crystal  case  theory  remark  ¹⁷O quadrupolar coupling constant C_Q [MHz]  asymmetry parameter of the nuclear quadrupole interaction
amorphous InGaZnO4 (a-InGaZnO4)  O atom (bonded to 2 Ga and 1 Zn; 3.72 Å from the defect) at an O vacancy holding one H (charge +1; as H on metal; the missing O was bonded to 2 Ga and 1 Zn; nearest metals Ga at 1.8 Å, Zn at 1.8 Å, Ga at 2.9 Å, Zn at 3.8 Å and Ga at 3.9 Å)  DFT-r2SCAN  such values missed their lab check; a learned potential made the glass  4.78  0.41